Q: What does PBEsol ΔSCF on r2SCAN+rVV10 geometries give for a C atom (bonded to H, 2 C and Co; C-C 1.50 to 1.51 Å, C-Co 2.02 Å) of intact adsorbed CoCp2 on pristine Ir(111) (coverage 0.98 per nm²) (remark: not checked against measurements; partly dissociated, with a bond stretched by over 18%; may be in another magnetic state)?
A: The work-function-corrected C 1s binding energy shift vs. C with 4 bonded H neighbours in CH4 vapour (Φ of the adsorbate-free surface added) is -1.63 eV.